{"compound": "BeGaNS", "space_group": "Pca21", "method": "hybrid DFT (HSE06)", "complexity factor of the electrons in HSE06": 1, "electron mass in HSE06, in the lightest direction [mₑ]": 0.31, "electron mass in HSE06, in the heaviest direction [mₑ]": 0.39, "least vertical distance from the electrons' band to the next, near its edge, in HSE06 [eV]": 0.91, "assured complexity factor of the electrons in HSE06": 1, "assured density-of-states mass of the electrons in HSE06 [mₑ]": 0.33}
{"compound": "Ga2S3", "space_group": "R-3m", "method": "hybrid DFT (HSE06)", "complexity factor of the electrons in HSE06": 3.4, "electron mass in HSE06, in the lightest direction [mₑ]": 0.24, "electron mass in HSE06, in the heaviest direction [mₑ]": 0.31, "assured complexity factor of the electrons in HSE06": 3.4, "assured density-of-states mass of the electrons in HSE06 [mₑ]": 0.59, "least vertical distance from the electrons' band to the next, near its edge, in HSE06, up to 5 eV [eV]": 3.02}
{"compound": "MgAs2Cl2", "space_group": "R-3m", "method": "hybrid DFT (HSE06)", "complexity factor of the electrons in HSE06": 18.3, "electron mass in HSE06, in the lightest direction [mₑ]": 0.23, "electron mass in HSE06, in the heaviest direction [mₑ]": 5.55, "least vertical distance from the electrons' band to the next, near its edge, in HSE06 [eV]": 1.73, "assured complexity factor of the electrons in HSE06": 18.3, "assured density-of-states mass of the electrons in HSE06 [mₑ]": 2.37}
{"compound": "Y4C3", "space_group": "I-43d", "method": "hybrid DFT (HSE06)", "complexity factor of the electrons in HSE06": 3.1, "electron mass in HSE06, in the lightest direction [mₑ]": 0.33, "electron mass in HSE06, in the heaviest direction [mₑ]": 0.33, "least vertical distance from the electrons' band to the next, near its edge, in HSE06 [eV]": 0.00, "assured complexity factor of the electrons in HSE06": 3.1, "assured density-of-states mass of the electrons in HSE06 [mₑ]": 0.71}
{"compound": "Al2Se4Si7Zn3", "space_group": "#115", "method": "hybrid DFT (HSE06)", "complexity factor of the electrons in HSE06": 0.9, "electron mass in HSE06, in the lightest direction [mₑ]": 0.21, "electron mass in HSE06, in the heaviest direction [mₑ]": 0.54, "least vertical distance from the electrons' band to the next, near its edge, in HSE06 [eV]": 0.05, "assured complexity factor of the electrons in HSE06": 0.9, "assured density-of-states mass of the electrons in HSE06 [mₑ]": 0.25}
{"compound": "half-Heusler GeIrNb", "method": "hybrid DFT (HSE06)", "complexity factor of the electrons in HSE06": 3.3, "electron mass in HSE06, in the lightest direction [mₑ]": 0.27, "electron mass in HSE06, in the heaviest direction [mₑ]": 0.27, "least vertical distance from the electrons' band to the next, near its edge, in HSE06 [eV]": 1.12, "assured complexity factor of the electrons in HSE06": 3.3, "assured density-of-states mass of the electrons in HSE06 [mₑ]": 0.60}
{"compound": "GaAl2Si2As3", "space_group": "P63mc", "method": "hybrid DFT (HSE06)", "complexity factor of the electrons in HSE06": 12.2, "electron mass in HSE06, in the lightest direction [mₑ]": 0.27, "electron mass in HSE06, in the heaviest direction [mₑ]": 4.28, "least vertical distance from the electrons' band to the next, near its edge, in HSE06 [eV]": 0.00, "assured complexity factor of the electrons in HSE06": 12.2, "assured density-of-states mass of the electrons in HSE06 [mₑ]": 2.05}
{"compound": "Mg4Se3S", "space_group": "P63/mmc", "method": "hybrid DFT (HSE06)", "complexity factor of the electrons in HSE06": 1.4, "electron mass in HSE06, in the lightest direction [mₑ]": 0.31, "electron mass in HSE06, in the heaviest direction [mₑ]": 0.42, "least vertical distance from the electrons' band to the next, near its edge, in HSE06 [eV]": 0.02, "assured complexity factor of the electrons in HSE06": 1.4, "assured density-of-states mass of the electrons in HSE06 [mₑ]": 0.42}
{"compound": "AlMnSi", "space_group": "#129", "method": "hybrid DFT (HSE06)", "complexity factor of the electrons in HSE06": 7.5, "electron mass in HSE06, in the lightest direction [mₑ]": 1.29, "electron mass in HSE06, in the heaviest direction [mₑ]": 1.66, "least vertical distance from the electrons' band to the next, near its edge, in HSE06 [eV]": 0.65, "assured complexity factor of the electrons in HSE06": 4.4, "assured density-of-states mass of the electrons in HSE06 [mₑ]": 4.35}
{"compound": "AlAs2GaSi4", "space_group": "#186", "method": "hybrid DFT (HSE06)", "complexity factor of the electrons in HSE06": 11.9, "electron mass in HSE06, in the lightest direction [mₑ]": 0.25, "electron mass in HSE06, in the heaviest direction [mₑ]": 1.60, "least vertical distance from the electrons' band to the next, near its edge, in HSE06 [eV]": 0.00, "assured complexity factor of the electrons in HSE06": 11.9, "assured density-of-states mass of the electrons in HSE06 [mₑ]": 1.80}
{"compound": "GaPSZn", "space_group": "#160", "method": "hybrid DFT (HSE06)", "complexity factor of the electrons in HSE06": 3.2, "electron mass in HSE06, in the lightest direction [mₑ]": 0.27, "electron mass in HSE06, in the heaviest direction [mₑ]": 0.44, "least vertical distance from the electrons' band to the next, near its edge, in HSE06 [eV]": 0.24, "assured complexity factor of the electrons in HSE06": 1.9, "assured density-of-states mass of the electrons in HSE06 [mₑ]": 0.46}
{"compound": "Ba3AlSb3", "space_group": "Cmce", "method": "hybrid DFT (HSE06)", "complexity factor of the electrons in HSE06": 1, "electron mass in HSE06, in the lightest direction [mₑ]": 0.44, "electron mass in HSE06, in the heaviest direction [mₑ]": 0.71, "least vertical distance from the electrons' band to the next, near its edge, in HSE06 [eV]": 0.33, "assured complexity factor of the electrons in HSE06": 1, "assured density-of-states mass of the electrons in HSE06 [mₑ]": 0.56}
{"compound": "ZnSi3P2", "space_group": "I-4m2", "method": "hybrid DFT (HSE06)", "complexity factor of the electrons in HSE06": 1.3, "electron mass in HSE06, in the lightest direction [mₑ]": 0.21, "electron mass in HSE06, in the heaviest direction [mₑ]": 1.41, "least vertical distance from the electrons' band to the next, near its edge, in HSE06 [eV]": 0.80, "assured complexity factor of the electrons in HSE06": 1.3, "assured density-of-states mass of the electrons in HSE06 [mₑ]": 0.36}
{"compound": "GeTe2 (germanium ditelluride)", "space_group": "#122", "method": "hybrid DFT (HSE06)", "complexity factor of the electrons in HSE06": 1.8, "electron mass in HSE06, in the lightest direction [mₑ]": 0.44, "electron mass in HSE06, in the heaviest direction [mₑ]": 0.45, "least vertical distance from the electrons' band to the next, near its edge, in HSE06 [eV]": 0.00, "assured complexity factor of the electrons in HSE06": 1.8, "assured density-of-states mass of the electrons in HSE06 [mₑ]": 0.67}